First-principles data

r²SCAN+rVV10 run on Mg3CdPo4 (I-42m) finished: magnetic moment per atom = 0.0 μB per atom
r²SCAN+U run on Cs2Cu2GeO4 (Fddd) finished: magnetic moment per atom = 0.0 μB per atom
r2SCAN run on TaW (Imma) finished: magnetic moment per atom = 0.0 μB per atom
r²SCANh run on TaNbO5 (Cc) finished: magnetic moment per atom = 0.0 μB per atom
r2SCAN run on SrPt2S3 (P4_12_12) finished: magnetic moment per atom = 0.0 μB per atom
r2SCAN run on CuNb3O8 (P2_1/c) finished: magnetic moment per atom = 0.0 μB per atom
r2SCAN run on ScC (R-3c) finished: magnetic moment per atom = 0.0 μB per atom
HSE06 run on pyrochlore La2Sn2O7 finished: magnetic moment per atom = 0.0 μB per atom